HSE predicts that metascolecite (CaAl<sub>2</sub>Si<sub>3</sub>O<sub>10</sub>·2H<sub>2</sub>O) has a computed energy gap of 6.8 eV.

r²SCAN predicts that SrCuP (space group P63/mmc) has an average Bader charge of Sr of 1.42 e, an average Bader charge of Cu of -0.06 e and an average Bader charge of P of -1.35 e.

r²SCAN gives europium-151 Mössbauer spectra of SrEuTiO<sub>4</sub> (space group #107) a chemical isomer shift of europium with respect to EuF<sub>3</sub> of -10.5 mm/s, a Eu quadrupole interaction eQV_zz of -13.86 mm/s, an electric field gradient V<sub>zz</sub> at Eu of -11.0 ×10²¹ V/m² and an asymmetry parameter η of the Eu EFG tensor of 0.00.

r²SCAN predicts that Ni<sub>2</sub>PtP (space group #63) has a C11 of 307 GPa, a C12 of 198 GPa, a C13 of 182 GPa, a C22 of 343 GPa, a C23 of 183 GPa and a C33 of 311 GPa.

r²SCAN predicts that TiNb<sub>3</sub>Ir<sub>4</sub> (space group #123) has a ρλ along the worst axis of 14.6 ×10⁻¹⁶ Ω m².

r²SCAN+U predicts that Sr<sub>5</sub>FeMo<sub>4</sub>O<sub>15</sub> (space group #1) has a C44 of 94.6 GPa, a C55 of 83.9 GPa, a C66 of 97.4 GPa, a C14 of -6.0 GPa, a C15 of 0.8 GPa and a C16 of 1.7 GPa.

GW (G0W0@r²SCAN) gives NaNbO(SeO3)2 (space group Cmc21) a computed lowest direct bandgap of 4.88 eV, a quasi-particle pole strength at the valence band top of 0.76, a QP weight at the CBM of 0.78, a computed band gap with SOC of 4.87 eV and a computed minimum direct band gap with spin-orbit coupling of 4.87 eV.

r²SCAN+rVV10 gives Ba<sub>2</sub>InGaS<sub>5</sub> (space group #36) a nearest-neighbour Ga–S distance of 2.23 angstrom, a nearest-neighbour In–S distance of 2.50 angstrom and a nearest-neighbour Ba–S distance of 3.11 angstrom.

r²SCAN predicts that Mg<sub>2</sub>Ir<sub>5</sub>SiB<sub>2</sub> (space group #127) has a C11 of 422 GPa, a C12 of 194 GPa, a C13 of 143 GPa, a C33 of 528 GPa, a C44 of 107 GPa and a C66 of 134 GPa.

r²SCAN predicts that Mg7Zn2Al2 (space group C2/m) has a nearest-neighbour Zn–Al distance of 2.70 angstrom and a nearest-neighbour Mg–Zn distance of 2.74 angstrom.

r²SCAN predicts that iridium-193 Mössbauer spectra of Ti<sub>6</sub>IrAs<sub>2</sub> (space group #189) has an isomer shift (IS) at the Ir site relative to Ir metal of 3.04 mm/s.

r²SCAN+U gives GdVO<sub>3</sub> (space group #2) a Weiss constant θ of -12 K. Measurements on GdVO3 (Pnma) find a Curie-Weiss temperature of -5 K (Gd sublattice, fitted below the V ordering temperature).

r²SCAN+rVV10 predicts that Sn<sub>4</sub>SiTe<sub>6</sub> (space group #9) has an electric field gradient V<sub>zz</sub> at Si of -1.26 ×10²¹ V/m² and an asymmetry parameter η of the Si EFG tensor of 0.69.

r²SCAN predicts that Pd<sub>3</sub>Zn (space group #139) has a ⟨V<sub>Bader</sub>⟩(Pd) of 15.6 Å³ and a ⟨V<sub>Bader</sub>⟩(Zn) of 11.2 Å³.

r²SCAN+rVV10 gives CaPb<sub>2</sub>O<sub>2</sub>Cl<sub>2</sub> (space group #12) a bulk modulus of 31 GPa.

r²SCAN+U predicts that Be3Mn4Si3O12Se (space group P-43n) has a shear modulus of elasticity of 46.4 GPa, a Young's modulus of elasticity of 123 GPa, a lateral contraction ratio ν of 0.33, a calculated density of 3.43 g cm⁻³, a B of 121 GPa and a Ranganathan–Ostoja-Starzewski anisotropy index of 0.19.

r²SCAN predicts that Co<sub>3</sub>RhIr<sub>12</sub> (space group #123) has a Fermi-level density of states g(E<sub>F</sub>) in the presence of SOC of 0.88 per eV per atom and a cohesion energy calculated with SO coupling of 5.97 eV atom⁻¹.

r²SCAN gives Ca<sub>7</sub>Mg<sub>6</sub>Si<sub>14</sub> (space group #191) a Ca 3d projected DOS at the Fermi level (states/eV per Ca atom) of 0.17 and a Si 3p projected DOS at the Fermi level (states/eV per Si atom) of 0.16.

r²SCAN+U+rVV10 gives FeClF<sub>6</sub> (space group #4) a V/N of 14 Å³/atom.

r²SCAN predicts that La<sub>2</sub>Ni<sub>16</sub>Cu (space group #160) has a free-carrier plasma frequency of 2.74 eV, a root-mean-square Fermi velocity of 1.87 ×10⁵ m/s, a ρ<sub>0</sub> × λ of 17.9 ×10⁻¹⁶ Ω m², a minimum plasma energy ħω_p of 2.66 eV, a maximum plasma energy ħω_p of 2.77 eV and a ρ × λ (best axis) of 16.9 ×10⁻¹⁶ Ω m².

r²SCAN predicts that La<sub>3</sub>Mg<sub>2</sub>In<sub>4</sub> (space group #12) has a Fermi-level density of states of 0.54 per eV per atom.

r²SCAN predicts that Mg<sub>2</sub>NbRh<sub>2</sub> (space group #65) has a V/N of 18 Å³/atom.

r²SCAN+rVV10 gives C<sub>7</sub>H<sub>3</sub>N<sub>2</sub>O<sub>6</sub>Rb (space group #15) a nearest-neighbour C–H distance of 1.08 angstrom, a nearest-neighbour O–N distance of 1.22 angstrom, a nearest-neighbour C–O distance of 1.25 angstrom, a C–C nearest-neighbor distance of 1.39 angstrom and a nearest-neighbour Rb–O distance of 2.77 angstrom.

r²SCAN predicts that SrNi<sub>5</sub>B<sub>2</sub> (space group #71) has an average Bader charge of Sr of 1.29 e, an average Bader charge of Ni of -0.10 e and an average Bader charge of B of -0.39 e.

r²SCAN+rVV10 predicts that C<sub>8</sub>H<sub>8</sub>OS<sub>2</sub> (space group #4) has a ΔE(VB1–VB2) of 0.00 eV.

r²SCAN predicts that Mn<sub>2</sub>CoIr<sub>9</sub> (space group #123) has a V/N of 14 Å³/atom.

r²SCAN gives HfZrNb<sub>2</sub>Si<sub>2</sub> (space group #107) a computed band gap with SOC of 0.00 eV.

r²SCAN+rVV10 predicts that Ac<sub>2</sub>GeAt<sub>2</sub> (space group #166) has an electron effective mass m<sub>n</sub>* (density of states) of 2.8 mₑ, an effective DOS N<sub>c</sub> (T = 300 K) of 1.2e+20 per cm³, a gap to the next-higher conduction band of 1.91 eV, a hole eff. mass of 0.87 mₑ, a hole density-of-states effective mass of 3.9 mₑ and a N<sub>V</sub> (300 K) of 1.9e+20 per cm³.

r²SCAN+rVV10 gives NaInNpS4 (space group Imma) a ⟨V<sub>Bader</sub>⟩(Na) of 10.0 Å³, a ⟨V<sub>Bader</sub>⟩(In) of 15.4 Å³, a ⟨V<sub>Bader</sub>⟩(Np) of 19.5 Å³ and a ⟨V<sub>Bader</sub>⟩(S) of 32.7 Å³.

r²SCAN+rVV10 gives Ba<sub>6</sub>TeS<sub>5</sub> (space group #12) a C11 of 74.1 GPa, a C12 of 23.6 GPa, a C13 of 31.8 GPa, a C22 of 74.1 GPa, a C23 of 31.6 GPa and a C33 of 66.2 GPa.

r²SCAN predicts that Ba<sub>8</sub>RhAg<sub>2</sub>Au (space group #10) has a Ba 5d projected DOS at the Fermi level (states/eV per Ba atom) of 0.66, a Rh 4d projected DOS at the Fermi level (states/eV per Rh atom) of 0.11, an Ag 4d projected DOS at the Fermi level (states/eV per Ag atom) of 0.015 and an Au 5d projected DOS at the Fermi level (states/eV per Au atom) of 0.017.

r²SCAN+U predicts that Co4Ta2O9 (space group P-3c1) has a nearest-neighbour Ta–O distance of 1.90 angstrom and a nearest-neighbour Co–O distance of 2.03 angstrom.